Q: What does optB86b-vdW give for an antiparallel bilayer of CdI2-type ZnCl2 on PtS2 in AbC AcB stacking (sites lettered from the bottom, anions in capitals, strained to a common lattice) (remark: not checked against measurements)?
A: The interlayer spacing between the facing atomic planes is 3.032 Å, the electrostatic potential step (vacuum above minus below) is 204.8 mV, the interlayer shear mode of rigid layers is 17.6 cm-1 and the interlayer breathing mode of rigid layers is 32.0 cm-1.

Q: What does PBEsol on HSE06 geometries give for interstitial H (charge +1; 2.1 Å into the 4H-SiC from the interface; nearest its centre are H at 0.0 Å, C at 1.1 Å and Si at 1.7 Å) in a stack of SiO2 on (1-100) 4H-SiC (remark: atoms' shifts narrowly missed their lab check; one small model of the interface)?
A: The initial-state C 1s binding-energy shift caused by the defect (one atom 1.1 Å from the defect's centre) is 0.95 eV, the initial-state Si 2p binding-energy shift caused by the defect (one atom 1.7 Å from the defect's centre) is 1.76 eV, the initial-state Si 2p binding-energy shift caused by the defect (one atom 2.2 Å from the defect's centre) is 0.41 eV, the initial-state C 1s binding-energy shift caused by the defect (one atom 2.5 Å from the defect's centre, the lower in value of 2 sorts there) is 0.95 eV, the initial-state C 1s binding-energy shift caused by the defect (one atom 2.5 Å from the defect's centre, the higher in value of 2 sorts there) is 1.07 eV and the initial-state Si 2p binding-energy shift caused by the defect (mean over 2 atoms 2.5 Å from the defect's centre) is 0.38 eV.

Task: estimate the hybrid DFT (HSE06) result for a nitrogen dangling bond with three Ga neighbours plus an added F atom, near the interface of an Al2O3 on GaN(0001) stack (1.2 Å into the GaN from its (000-1) nitrogen-face interface with Al2O3 (interface 2)) (remark: one site in one model; the site was built around H, so may be tight; a lower structure may be missing; the passivant doesn't stay bonded at the defect; the defect moves or rebonds away from this site; its depth differs with its charge; not checked against measurements).
Answer: binding energy (positive if bound) relative to a free F atom (charge -1 before and after) 3.01 eV, binding energy (positive if bound) relative to a free F atom (Fermi level at mid-gap of GaN) 3.01 eV and binding energy (positive if bound) relative to a free F atom (Fermi level at the CBM of GaN) 4.54 eV

Task: estimate the hybrid DFT (HSE06) result for Al on Si's site next to C on Si's site in β-Si3N4 (space group P63/m) (net spin 1 μB at charge -2 and 0 μB at charge -3) (remark: the pair isn't bound at some charges; from an extrapolated curve; such barriers missed their lab check, and real ones can be far lower).
Answer: classical capture barrier from the configuration-coordinate curves (hole capture at charge -3) 2.33 eV

Task: estimate the DFT (r2SCAN) result for diffusion of the Ga_{Au}-V_{Au} complex in Au (path: the lowest for long-range travel) (remark: a rival form or path lies close; the same calculation in PBEsol missed its lab check).
Answer: lowest principal value of the saddle's elastic dipole less the ground state's orientation average (positive if it expands the crystal) 0.7 eV, middle principal value of the saddle's elastic dipole less the ground state's orientation average (positive if it expands the crystal) 1.0 eV and highest principal value of the saddle's elastic dipole less the ground state's orientation average (positive if it expands the crystal) 4.6 eV

Q: What does r2SCAN ΔSCF give for Hf on Al's site next to Zn on Al's site in wurtzite AlN (space group P63mc) (charge 0, atom: Zn with 4 N at 2.01 to 2.06 Å, part of the defect) (remark: such values missed their lab check, which had only other elements)?
A: The core-level Zn 2p binding-energy shift (relative to Zn on Al's site at charge -1) is 0.63 eV, the initial-state part of the Zn 2p shift (relative to Zn on Al's site at charge -1) is 0.69 eV and the final-state (screening) part of the Zn 2p shift (relative to Zn on Al's site at charge -1) is -0.06 eV.

Q: What does PBEsol ΔSCF on r2SCAN+rVV10 geometries give for a Si atom (bonded to 3 H and N) of intact adsorbed SiH3(NMe2) on amorphous HfO2 with 6.7 OH per nm² (coverage 0.84 per nm²) (remark: its lab check passed, but had no case like this; one small patch, and a learned potential made the glass)?
A: The core-level Si 2p3/2 binding energy (from the vacuum level of the adsorbate-free surface, calibrated to one measured line) is 105.82 eV.

Task: estimate the ωB97M-V//ωB97X-D3(BJ) result for the gas-phase ion-pair formation e⁻ + Co(CO)(NO)·C4H8O → Co(CO)(NO)⁻ + C4H8O⁺ + e⁻ (thf: tetrahydrofuran) (remark: not checked against measurements; spin-contaminated).
Answer: thermochemical threshold energy at 0 K 8.74 eV

Task: estimate the G0W0@ωB97X-D3(BJ)//ωB97X-D3(BJ) result for gaseous MoCpF2 (name: (cyclopentadienyl)difluoromolybdenum) (remark: not checked against measurements; a ground state's spin is unsure).
Answer: binding energy of occupied level 7 (counted from the highest, with levels of like energy grouped) 10.8 eV, binding energy of occupied level 8 (counted from the highest, with levels of like energy grouped) 12.3 eV, binding energy of occupied level 9 (counted from the highest, with levels of like energy grouped) 12.9 eV, binding energy of occupied level 10 (counted from the highest, with levels of like energy grouped) 13.2 eV, binding energy of occupied level 11 (counted from the highest, with levels of like energy grouped) 13.5 eV and binding energy of occupied level 12 (counted from the highest, with levels of like energy grouped) 14.0 eV

Task: estimate the CCSD(T) with measured sublimation enthalpies and rev-vdW-DF2's formation energy of the solid result for the reaction 5 Ti(N(CH3)2)4(g) + 3 SiCl4(g) → Ti5Si3(s) + 20 CH3NCH2(g) + 4 H2(g) + 12 HCl(g).
Answer: reaction enthalpy at 298 K 32.20 eV

Q: What does PBEsol on rescaled r2SCAN geometries give for an extra B atom in amorphous Ta4N5 (in one cell, at the highest saddle of the easiest endless path, with nearby atoms N 1.43, Ta 2.16, Ta 2.28, Ta 2.52, Ta 2.64 Å away, without zero-point energy) (remark: not checked against measurements; for H in metallic glasses such barriers are mostly above the measured ones; a learned potential made the glass)?
A: The activation energy of permeation (per atom, from α-rhombohedral B) is 2.25 eV and the activation energy of diffusion is 2.96 eV.

Q: What does HSE06-D3(BJ)//r2SCAN+rVV10 give for the reaction O-ZnCl* + H2O → O-Zn(OH)* + HCl (co-reactant's ligand exchange; following O-H* + ZnCl2 → O-ZnCl* + HCl; the grafted Zn is bonded to one O and one OH of the surface) on (101) surface of α-cristobalite SiO2 with 4.9 Q³ silanols per nm² (computational cell spanning 1.63 nm^2)?
A: The lowest unoccupied level of the slab (after the step, with any gaseous product gone, relative to vacuum) is -1.64 eV.

Task: estimate the harmonic transition-state theory on optB88-vdW//rev-vdW-DF2 result for the reaction Si(CH3)3(OC(CH3)(CHC(CH3)(O)))* → Si(CH3)2(OC(CH3)(CHC(CH3)(O)))* + CH3* on Cu(111) (remark: the same calculation in rev-vdW-DF2 missed its lab check on barriers).
Answer: log10 of the forward rate constant in s⁻¹ (200 °C) -7.0, log10 of the forward rate constant in s⁻¹ (300 °C) -3.7, log10 of the forward rate constant in s⁻¹ (400 °C) -1.3, log10 of the backward rate constant in s⁻¹ (300 °C, per site at unit coverages) 2.9 and log10 of the reaction probability per collision from the gas (300 °C) -11.9

Task: estimate the hybrid DFT (HSE06) result for the nitrogen-chlorine pair (N_{Se}–Cl_{Se}) in 2H-WSe2 (2H polytype, at the measured lattice, charge 0, C3v symmetry, local vibrational mode: the 2nd highest of 3).
Answer: harmonic wavenumber 586 cm-1

Task: estimate the rev-vdW-DF2 result for the reaction H2* → 2 H* on Si-terminated TaSi2(10-12) precovered with 5.2 Cl per nm² (1.53 nm² cell) (remark: this method missed its lab check on clean surfaces' barriers).
Answer: activation barrier from the adsorbed reactant 0.25 eV, reverse activation barrier from the separately adsorbed products 0.66 eV and energy of the transition state relative to the gas-phase reactant 0.18 eV

Q: What does DFT-PBEsol give for the band of the Ir-C stretch of CH3 bonded to Ir (one mode per cell) at the reacting site before the step Me* → CH2* + H* (earlier: Me is adsorbed alone) on bare iridium (111) substrate (slab model with a cell area of 1.0 nm²) (remark: not checked against measurements)?
A: The infrared intensity (per cell, field normal to the surface) is 0.0 km/mol.

Q: What does r2SCAN ΔSCF on r2SCAN+rVV10 geometries give for a Mo atom (in C5MoO5; bonded to 5 C and O, and to 3 Ni of the surface) of reacted Mo(CO)6 (split into C5MoO5 (on Ni) and CO (on Ni)) on bare Ni(111) slab (at a coverage of 1.20/nm²) (remark: its lab check passed, but had no case like this; its calibration, in a metal, may not carry over; other products may be lower; less sure for a transition metal in a compound)?
A: The core-level Mo 3d5/2 binding energy (from the Fermi level, calibrated to one measured line) is 227.70 eV.

Q: What does r2SCAN ΔSCF give for an In atom (with a share of the trapped electrons; neighbours O at 2.06, 2.15, 2.18 and 2.27 Å; nearest metal In at 2.82 Å; 2.25 Å from the defect) at an O vacancy holding one H (charge -1; as H on metal; the missing O was bonded to 3 In; nearest metals In at 1.7 Å, In at 2.0 Å, In at 2.3 Å, In at 2.9 Å and Zn at 3.4 Å) in amorphous In-Zn oxide (In:Zn = 5:1) (remark: not checked against measurements; a learned potential made the glass; the structure isn't a minimum in HSE06; it may ionize in a larger cell; metals trap two of the electrons, and in HSE06 such forms are almost never as stable as charge +1; without the cell's charged background, about 0.2 eV higher per unit of positive charge)?
A: The core-level In 3d binding-energy shift (relative to its element's mean in the defect-free film) is -0.43 eV.

Q: What does r2SCAN+rVV10 give for vacancy-compensated Ba-doped Pca2₁ Hf0.25Zr0.75O2, Ba on 3.12% of cation sites and vacancies on 1.56% of O sites (unstressed, disorder represented by a single Zr24Hf7BaO63 quasirandom cell)?
A: The volume per cation site is 34.03 Å³ and the mean polar displacement of the anions from their fluorite sites is 0.290 Å.

Task: estimate the ωB97M-V/SMD//B3LYP-D4 result for the aqueous cleavage of the Si-H bond of Si(SiH3)3-H (a cluster model of silicon) by water (1 further explicit water, in pure water, direct path with no adduct) (remark: this method missed its lab check).
Answer: Gibbs energy of the reactant complex relative to the separated reactants (25 °C) 20.7 kJ/mol, Gibbs energy of the transition state relative to the separated reactants (Si-O forms, Si-H breaks and 2 H transfers, 25 °C) 175.2 kJ/mol and Gibbs energy of the product complex relative to the separated reactants (25 °C) -18.7 kJ/mol

Task: estimate the RPBE//rev-vdW-DF2 result for the Ru(acac)2(CO)2* → Ru(acac)(CO)2* + acac* step on Ru(10-15) with 5.9 Si per 100 Å² preadsorbed (1.69 nm² cell, acac: acetylacetonate) (remark: the clean surface was searched harder than the layer; DFT didn't follow the whole path; the clean surface's value is doubtful; it binds differently on the clean surface).
Answer: energy of the transition state less that on the clean surface, both relative to the gas 1.29 eV

Task: estimate the r2SCAN+rVV10 result for the reaction Ge-Ge + NH3 → Ge-NH2 + H-Ge of one molecule with one Ge-Ge bond in amorphous GeSe network (transition state, at a typical 2.64 Å Ge–Ge bond, attacked Ge bonded to 2 Se and 1 Ge, leaving Ge to 2 Se and 2 Ge at 109°, 111° and 131° to the bond) (remark: a learned potential made the glass; other bonds change too).
Answer: Bader charge of the attacked Ge 0.96 e, Bader charge of the leaving Ge 0.60 e, Bader charge of the molecule's N -1.31 e and Bader charge of the transferred H 0.02 e

Q: What does r2SCAN+rVV10 give for a short-circuited Ru(0001)/Hf0.5Zr0.5O2(111)/Ru(0001) capacitor with a polar Pca2_1 film (6 cation planes thick, ordered alloy, hcp Ru strained to fit the film, single domain, polarization counted from cubic fluorite, with Ga in place of all the outermost cations and 1/2 O removed for each outermost cation at its top interface, polarized away from the top interface, at the interface that the polarization points toward) (remark: not checked against measurements)?
A: The distance from the film's outermost cations to the electrode's first plane is 2.82 Å, the buckling of the electrode's first plane is 0.15 Å, the Bader charge of the nearer half of the electrode is -0.65 e/nm², the mean Bader charge of the film's outermost O is -1.27 e and the greatest height of the film's O beyond its outermost cations is 0.81 Å.

Task: estimate the r2SCAN+rVV10 result for an individual nickel atom adsorbed on the (110) surface of tantalum under an equibiaxial compressive strain of 1.5%.
Answer: distance to the nearest Ta atom (at its lowest site) 2.42 Å, height above the clean surface's outermost atom (at its lowest site) 1.75 Å, Bader charge (at its lowest site) -0.65 e and magnitude of its Hirshfeld spin moment (at its lowest site) 0.00 μB